Computed values

Within r²SCAN, Al2Ga3BAs6 (P3m1, #156) (under biaxial strain of +1.6% in the (0001) plane, other dimensions fixed) is found to have a lowest optical phonon at the zone centre (negative if imaginary) of 43.98 cm⁻¹.